Simulation summary

We ran DFT-PBEsol on Ta₃Nb₄C₂N₅ (space group R3m) (at 8 GPa) and found that its density of states within about 0.4 eV of the Fermi energy is 0.382 states/eV per atom.